First-principles data

With DFT-r2SCAN, we obtain for the Σ59 (553)[1-10] symmetric tilt grain boundary in diamond-cubic Ge (remark: may depend on the cell's size) a r_min(Ge–Ge) of 2.37 Å.